formula  symmetry  case  method  remark  result
Mg4RhCu  I422  (110) surface, ending in half a plane of Mg over Mg  r²SCAN  -  workfunction 3.51 eV
TaRu3  Pm-3m  (111) surface, ending in TaRu3 over TaRu3  r²SCAN  -  directionally averaged tensile surface stress 2.5 N/m
orthorhombic SnS  Pnma  (101) face, Sn termination above Sn and S  r2SCAN+rVV10  -  calculated E_g,surf 0.98 eV
wurtzite GaN  P63mc  Cd on Ga's site next to O on N's site  HSE  -  binding energy for Fermi energy at the valence band edge (positive = bound) 0.49 eV; binding energy for Fermi energy at mid-gap (positive = bound) 0.96 eV; binding energy for Fermi energy at the conduction band edge (positive = bound) 0.96 eV; binding energy for neutral defects (positive = bound) 3.69 eV
orthorhombic In2AlN3  Cmc2_1  v(N), Wyckoff site 8b, x = 0.15, y = 0.18, z = 0.6  r2SCAN with HSE06 band edges  -  emission FWHM at 300 K for electron capture in charge state +2 0.46 eV
rhombohedral MnTi3S8  R-3m  -  r2SCAN+rVV10  -  calculated E_g (monolayer) 0.19 eV
MgSnN2  Pna21  Li on Mg's site  r2SCAN with HSE06 band edges  further charges may be stable  ε(0/−) − E_v 0.74 eV; E_c − ε(0/−) 1.53 eV
defect chalcopyrite ZnGa2Se4  -  (102) face, Se termination above ZnGa2Se3, from the bulk band edges  HSE  -  electron affinity χ 4.09 eV